Simulation summary

At the r2SCAN level, a Ga atom (with a share of the trapped electrons; neighbours O at 1.83, 1.91 and 1.94 Å; nearest metal Ga at 2.43 Å; 2.36 Å from the defect) at an O vacancy holding one H (charge -1; as H on metal; the missing O was bonded to 2 In and 1 Ga; nearest metals In at 1.6 Å, Ga at 2.4 Å, In at 2.4 Å, Ga at 2.8 Å and Zn at 3.1 Å) in amorphous phase of In-Ga-Zn-O with 2:3:1 cation stoichiometry (remark: not checked against measurements; a learned potential made the glass; metals trap two of the electrons, and in HSE06 such forms are almost never as stable as charge +1; without the cell's charged background, about 0.2 eV higher per unit of positive charge; with the core hole its sign may differ) shows a Ga 1s XPS binding energy shift (initial-state approximation) referenced to the mean of all Ga sites in the defect-free film of 0.03 eV and a Ga 1s binding energy shift in the initial-state approximation, relative to the same atom without the defect of 0.16 eV.

At the r²SCAN+rVV10 level, a supported 3-atom Ru cluster on hydroxylated m-HfO2(-111) bearing 2.3 terminal and 2.3 bridging OH groups per square nanometre (adsorbed without reacting with the surface) (remark: this method missed its lab check; rests on an intact structure that is metastable against reacting with the surface) shows a total energy difference, heaped or upright configuration minus flat-lying configuration of 0.35 eV.

According to r²SCAN+rVV10 on rev-vdW-DF2 geometries, an ordered monolayer of the silanetriol C11H27NO3Si (O-H* + R-Si(OH)3 → O-Si(OH)2R* + H2O, R = 11-aminoundecyl) on β-Si3N4(0001) terminated with 6.0 OH nm⁻² and 6.0 NH nm⁻² (surface density 2 molecules per nm², 1 in each cell) (remark: this kind of calculation missed its lab check; such changes were mostly too negative; the silanes aren't cross-linked) has a coating-induced vacuum level shift without band bending of -1.37 eV.

At the B3LYP-D4/C-PCM level, the second transition state in the aqueous cleavage of the Al-P bond of Al(OH)2(H2O)-PH2 (a cluster model of AlP) by OH⁻ (3 further explicit waters, etchant at 1 mol/L, hydrolysis; at this point: H transfer) shows an Al–P(leaving group) distance of 4.130 Å and an unsigned wavenumber of the imaginary mode of 671 cm-1.

According to r2SCAN, Cu at the coincidence-site-lattice interface Ir(111)/bcc Ta(110) (1 solute per 0.77 nm², 6:5 surface unit cell match, twist angle 19.5°, Ta strain 0.8% and -1.3%) (remark: not checked against measurements; an idealized interface, with no sites tried inside the Ta; the conductor would break within itself first) has an E_seg^FS (solute on the Ta fracture surface vs. substitutional in bulk Ir, negative if bound) of -0.44 eV.

At the RPBE level, diffusion of the Al self-interstitial along the coincidence interface of IrAl(110) with O-terminated α-quartz SiO2(0001) (near-coincidence 10:6 cell, rotated through 0°, SiO2 layer under 1.4% and -0.6% in-plane strain) (remark: the same calculation in r2SCAN missed its lab check; an idealized interface) shows a migration energy barrier in the [001] direction of 2.19 eV, a migration energy barrier in the [1-10] direction of 1.90 eV, an excess migration barrier over bulk for the easiest direction of 1.40 eV and a migration barrier in the easiest direction minus the bulk's, plus the segregation energy of -7.75 eV.

According to r2SCAN, a Ge dangling bond (backed by two Si and one Ge) near the interface of SiO2 on relaxed Si0.25Ge0.75(001) (0.9 Å into the Si0.25Ge0.75 from interface 1, total charge 0, reaction: among the atoms of Ge• + HCl, a step that breaks Cl-H and forms Ge-H and Si-Cl) (remark: one path at one site in one model; only one step of a longer route, starting from an intermediate; not checked against measurements) has an IS energy referenced to the separated reactants, neutral dangling bond and gas-phase HCl of 0.12 eV.

According to r²SCAN+rVV10 on rev-vdW-DF2 geometries, an ordered monolayer of the phosphonic acid C12H11O3P (R-PO(OH)2 → RPO3H* + ½ H2, R = biphenyl-4-yl) on (111) face of bare aluminum (remark: not checked against measurements; a thicker slab binds a little more weakly; a small difference, which magnifies errors; at one density or more, a proton has passed between the heads, so the equation gives their average form) has a differential reaction energy per molecule from 3.63 to 4.15 molecules/nm² (negative = favorable) of -2.9 eV and a differential reaction energy per molecule from 4.15 to 4.84 molecules/nm² (negative = favorable) of -2.4 eV.

At the LAK ΔSCF on r²SCAN geometries level, an In atom (with a share of the trapped electrons; neighbours O at 2.07, 2.15, 2.31 and 2.58 Å; nearest metal In at 2.67 Å; 2.65 Å from the defect) at interstitial H (charge -1; as a hydroxyl; nearest metals In at 2.6 Å, Zn at 2.6 Å, In at 2.6 Å, In at 2.9 Å and Zn at 2.9 Å) in amorphous In-Zn mixed oxide with a molar In-to-Zn ratio of 1:1 (remark: not checked against measurements; a learned potential made the glass; metals trap two of the electrons, and in HSE06 such forms are almost never as stable as charge +1; includes a lasting rearrangement of the glass; without the cell's charged background, about 0.2 eV higher per unit of positive charge) shows a XPS chemical shift ΔE_b of the In 3d level relative to its mean in the defect-free film of -0.03 eV.

According to r2SCAN, a free-standing 2.31 nm thick (111) film of tetragonal titanium monoaluminide (TiAl) (P4/mmm) (slab of 10 atomic layers, T = 300 K, current in the [11-2] direction, Miller indices based on the 4-atom cell) (remark: not checked against measurements; a lower magnetic state may have been missed; magnetic here, unlike the bulk, perhaps spuriously; functionals differ widely on its moments) has a width-normalised Sharvin conductance G_Sh/W of 13.7 G₀/nm, a ballistic electrical conductance divided by cross-section area of 0.460 ×10¹⁵ S/m², a Sharvin conductance per unit area relative to the bulk value of 0.579, an electrical conductivity normalized to the bulk value for the same constant relaxation time of 0.426 and a majority-spin fraction of the ballistic conductance of 55 %.

According to PBEsol, the band of the twist of SiH2 bonded to two O (one mode per cell) at the reacting site after the step O-SiH2(NHtBu)* + H2O → O-SiH2(OH)* + tBuNH2 (earlier: SiH2(NHtBu)2 binds at O-H and loses NHtBu as tBuNH2) on InGaZnO4 (amorphous, surface OH: 6.9 nm⁻²) (slab model with a cell area of 1.2 nm²) (remark: such values missed their lab check in r2SCAN+rVV10; one small patch, and a learned potential made the glass; the product may have lower forms) has a harmonic frequency of 736 cm-1.

According to r²SCAN+rVV10, SiMe3(NHSiMe3) adsorbed on hydroxylated wurtzite ZnO(0001), with 5.6 bridging OH per nm² (coverage 0.92 × 10¹⁴ cm⁻², molecular state) (remark: the slab has an unscreened polarization field; a bond of the surface opens) has a net Bader charge of the adsorbate of -0.01 e and a vacuum-level change caused by the adsorbate of 0.46 eV.